Simulation summary

rev-vdW-DF2 gives the reaction SiHN(CH3)2* → SiN(CH3)2* + H* on Mo(321) a TS Si···H distance (bond cleavage) of 2.05 Å, a rigid-slab imaginary frequency at the first-order saddle point, given as a positive number of 595 1/cm, a net QTAIM charge on the adsorbate in the transition state of -0.57 e and a ZPE(TS) − ZPE(reactant state) of -0.06 eV.